Relaxed structures from a DFT study of Al on Hf's site next to N on O's site in HfO2 (Pca21); on the O site with 3 Hf at a mean 2.10 Å

They can include metastable forms, forms that only their symmetry keeps from distorting, and reference structures, such as a clean host or a free molecule. Many lattices were held, and may come from another functional. Learned potentials proposed many of the starting structures, and made any amorphous part.

A supercell with the defect (1 Al, 47 Hf, 1 N and 95 O atoms, charge -1, net moment 1 μB), relaxed in HSE06:
144
Lattice="-5.2461 -10.0602 5.0588 -5.2461 5.0301 -10.1176 5.2461 -5.0301 -10.1176" pbc="T T T"
Hf -0.164 -1.122 -17.764
O -1.394 0.197 -16.488
O -1.419 -4.844 -16.44
O -0.707 -2.161 -15.915
Hf -2.458 -6.212 -15.162
Hf 0.16 -3.843 -15.181
Hf -2.44 -1.171 -15.194
Al -4.882 -8.834 -14.967
O -3.834 -5.215 -13.906
O -1.213 -4.835 -13.909
O -3.835 -0.196 -13.918
O -1.215 0.187 -13.94
O -4.547 -2.864 -13.363
O 0.687 -2.852 -13.38
O -1.927 -2.165 -13.378
O -4.534 -7.89 -13.334
O -1.917 -7.188 -13.348
Hf 2.436 -3.878 -12.658
Hf -0.177 -1.167 -12.656
Hf -2.814 1.179 -12.655
Hf -2.783 -8.875 -12.633
Hf -5.413 -6.219 -12.63
Hf -0.179 -6.201 -12.64
Hf -2.8 -3.853 -12.641
O 3.663 -5.016 -11.528
O -4.023 -10.253 -11.39
O -1.404 -9.876 -11.376
O -4.04 -5.218 -11.374
O 1.135 -5.192 -11.379
O -1.439 -4.843 -11.376
O -4.036 -0.183 -11.387
O -1.416 0.19 -11.402
O -0.706 -2.168 -10.852
O -3.335 2.188 -10.854
O -3.324 -7.893 -10.821
O -5.941 -7.192 -10.805
O -0.716 -7.208 -10.83
O -3.336 -2.853 -10.84
O 1.937 -2.868 -10.841
O -5.953 -2.171 -10.818
Hf -2.446 -11.237 -10.115
Hf -5.062 -8.887 -10.118
Hf 0.176 -8.89 -10.106
Hf -2.45 -6.206 -10.105
Hf 2.8 -6.185 -10.127
Hf -5.084 -3.865 -10.103
Hf 0.159 -3.85 -10.111
Hf -2.453 -1.168 -10.124
Hf -5.076 1.171 -10.115
O 4.123 -4.797 -8.975
O -3.835 -10.249 -8.859
O 1.426 -5.206 -8.858
O -1.206 -4.848 -8.851
O -3.833 -0.186 -8.856
O -1.217 0.19 -8.874
O -1.213 -9.881 -8.845
O -3.832 -5.216 -8.846
O -6.458 -4.847 -8.842
O -6.453 0.191 -8.848
O -1.917 -12.241 -8.305
O -4.536 -7.897 -8.298
O 0.715 -7.879 -8.306
O -7.161 -7.205 -8.302
O -1.914 -7.205 -8.297
O 3.339 -7.176 -8.298
O -4.54 -2.858 -8.302
O 0.713 -2.854 -8.318
O -7.179 -2.17 -8.272
O -1.911 -2.177 -8.329
O -4.528 2.196 -8.331
Hf -0.179 -11.285 -7.571
Hf -2.789 -8.902 -7.576
Hf 2.458 -8.873 -7.583
Hf -5.428 -6.21 -7.577
Hf -0.168 -6.202 -7.578
Hf -2.798 -3.853 -7.58
Hf 2.471 -3.85 -7.606
Hf -5.428 -1.179 -7.577
Hf -0.172 -1.17 -7.6
Hf -2.802 1.181 -7.589
Hf -8.104 -3.848 -7.514
O -1.407 0.182 -6.354
O 1.2 -10.273 -6.314
O -4.038 -10.248 -6.334
O -1.406 -9.915 -6.307
O -4.038 -5.218 -6.32
O 1.222 -5.216 -6.328
O -9.373 -5.141 -6.263
O -6.677 -4.855 -6.318
O -1.412 -4.848 -6.323
O -4.042 -0.176 -6.333
O -3.321 -7.895 -5.776
O 1.915 -7.897 -5.775
O -5.957 -7.198 -5.77
O -0.704 -7.214 -5.784
O -3.334 -2.856 -5.79
O 1.931 -2.871 -5.768
O -5.95 -2.172 -5.769
O -0.705 -2.179 -5.811
O -3.324 2.164 -5.774
N -0.663 -12.432 -5.724
O -8.571 -2.881 -5.685
Hf -5.072 -8.886 -5.066
Hf 0.172 -8.897 -5.05
Hf -7.728 -6.185 -5.051
Hf -2.445 -6.206 -5.052
Hf -2.438 -1.174 -5.061
Hf -2.427 -11.273 -5.031
Hf -5.073 -3.856 -5.049
Hf 0.18 -3.843 -5.045
O -3.843 -10.246 -3.796
O -1.201 -9.881 -3.789
O -9.068 -5.158 -3.8
O -3.827 -5.215 -3.792
O -1.203 -4.863 -3.797
O -6.45 -4.839 -3.79
O -3.841 -0.201 -3.804
O -1.204 0.192 -3.841
O -4.542 -7.89 -3.254
O -1.914 -7.214 -3.255
O -4.544 -2.861 -3.25
O -1.906 -2.204 -3.306
O -1.95 -12.185 -3.164
O -7.174 -7.186 -3.248
O 0.701 -2.855 -3.248
Hf -2.793 -8.899 -2.532
Hf -5.417 -6.205 -2.527
Hf -0.177 -6.211 -2.52
Hf -2.79 -3.846 -2.523
Hf -0.186 -1.134 -2.483
O -4.029 -10.258 -1.261
O -1.412 -9.865 -1.254
O -4.04 -5.222 -1.259
O -1.422 -4.862 -1.264
O -3.324 -7.888 -0.744
O -5.956 -7.212 -0.731
O -3.342 -2.849 -0.738
O -0.719 -2.214 -0.726
Hf -2.449 -11.23 0.017
Hf -5.064 -8.892 -0.01
Hf -2.46 -6.215 0.019
O -3.835 -10.25 1.292
O -3.821 -5.196 1.266
O -4.514 -7.867 1.748
